crystal; case; functional; remark; result
W (110), bare; "reaction C5H7N2* + H2 → IMe + H* at a full inhibitor layer of 1,3-dimethylimidazol-2-ylidene (bound by IMe → C5H7N2* + ½ H2; 3.4 per nm²), 1.48 nm² supercell"; optB88-vdW//r2SCAN+rVV10; r2SCAN+rVV10 missed its lab check on layers' densities and losses; "reaction energy (from the separated reactants to the adsorbed products) -0.30 eV; reaction energy (from the separated reactants to the separated products) 1.54 eV; desorption energy of the gaseous product 1.85 eV"
Ru (0001), bare; "reaction Cu(hfac)2 → Cu(hfac)* + hfac* (Cu(hfac)2 = bis(hexafluoroacetylacetonato)copper) at a full inhibitor layer of aniline (bound by aniline → C6H6N* + ½ H2; 1.9 per nm²), 1.57 nm² supercell"; r2SCAN+rVV10; not checked against measurements; reaction energy (from the separated reactants to the adsorbed products) -3.19 eV